Simulation summary

With PBEsol, we obtain for RbZn2Sb2 (space group I4/mmm) a net magnetic moment of 0.00 μB/atom.
With r2SCAN+rVV10, we obtain for Cl₇KSb₂ (space group #46) a calculated least direct gap of 3.67 eV.
Calculations on BaAuTeF (space group Cmce) with r2SCAN+rVV10 yield a net magnetic moment of 0.00 μB/atom.
With r2SCAN+U, we obtain for Cr₂O₆TiZn (space group #146) a volume of 10.0 Å³/atom.
With HSE06, we obtain for Ba2LaNbO6 (space group Fm-3m) a calculated least direct gap of 4.55 eV.
Calculations on Na2MnIn (space group F-43m) with r2SCANh yield a formation energy of 0.01 eV/atom.
Calculations on BHf₃N (space group #63) with r²SCAN yield a formation energy of -1.10 eV/atom.
Calculations on Tl2MgO4 (space group P4122) with HSE06 yield a volume of 13.5 Å³/atom.
With LDA, we obtain for AuCa₂Pt (space group #225) (compare: structure) a volume in LDA of 20.50 Å³ per atom and a formation energy in LDA of -0.850 eV per atom.
With HSE06, we obtain for F₄LuTl (space group #63) a net magnetic moment of 0.00 μB/atom.
Calculations on BaBi₂Th (space group #225) with r2SCAN+rVV10 yield a formation energy of -0.72 eV/atom.
With r2SCAN+rVV10, we obtain for ikunolite (Bi4S3) (space group R-3m) a formation energy of -0.28 eV/atom.
Calculations on Ba₉Mn₂O₉ (space group #139) with r²SCAN yield a states at Fermi level of 0.145 per eV per atom.
With a study of an altermagnet's splitting in HSE06 (with r2SCAN+U's k-mesh correction), we obtain for Co₂Mg₄O₈Ti (space group #139) (remark: from a coarse k-mesh) a mean altermagnetic splitting in HSE06 of 0.056 eV.
With r²SCAN, we obtain for Li3Hg (space group P4122) a formation energy of -0.24 eV/atom.
With r2SCAN+rVV10, we obtain for Dy2O2S (space group P-3m1) a volume of 16.2 Å³/atom.